{"compound": "m-ZrO2", "system": "La–Nb defect pair (La(Zr)–Nb(Zr)), charge +1, spin 1/2, about C1 symmetry, nucleus: Nb with 7 O at 1.87 to 2.30 Å, part of the defect, 4.65 Å from the atom with the most spin", "method": "DD-PBE0 on HSE06 geometries", "remark": "not checked against measurements; a lower, rearranged state exists; the sign means little, as η is near 1", "quadrupole coupling eQVzz/h of ⁹³Nb [MHz]": -76.6}
{"compound": "MgO", "space_group": "Fm-3m", "system": "Nb on Mg's site, charge 0, spin 3/2, about Oh symmetry, nucleus: Nb with 6 O at 2.21 Å, part of the defect and with the most spin", "method": "PBEsol on HSE06 geometries", "remark": "not checked against measurements", "quadrupole coupling eQVzz/h of ⁹³Nb [MHz]": 0.00}
{"compound": "baddeleyite-type HfO2", "system": "Nb–Zr defect pair (Nb(Hf)–Zr(Hf)), charge -1, spin 1, about C1 symmetry, nucleus: Nb with 7 O at 2.11 to 2.28 Å, part of the defect and with the most spin", "method": "r2SCAN on HSE06 geometries", "remark": "not checked against measurements", "quadrupole coupling eQVzz/h of ⁹³Nb [MHz]": 42.3}